Computed values

We ran DFT-r2SCAN on the germanium-vacancy pair (Ge_Si–v_Si) in elemental silicon-I (charge state 0) (remark: such values missed their lab check; the ground state's spin is unsure; one k-point can split like atoms by about 0.3 eV; the frozen core may make Si's shifts 10 to 20% too large) and found that its initial-state Si 2p BE shift vs. pristine bulk (one atom, 2.5 Å from defect center) is 0.38 eV, its initial-state Si 2p core-level binding-energy shift relative to the perfect crystal (single atom 2.7 Å from the defect center, lower value of the 2 inequivalent sites at that distance) is 0.35 eV, its Si 2p BE shift vs. defect-free bulk in the initial-state approximation (single atom 2.7 Å from the defect centre, higher-valued of 2 environments at this distance) is 0.53 eV, its initial-state Si 2p BE shift vs. pristine bulk (one atom, 3.0 Å from defect center) is 0.23 eV, its Si 2p binding-energy shift from the defect-free crystal in the initial-state approximation (average of 2 atoms 3.1 Å from the defect center) is -0.07 eV and its Si 2p binding-energy shift from the defect-free crystal in the initial-state approximation (average of 2 atoms 3.7 Å from the defect center) is 0.23 eV.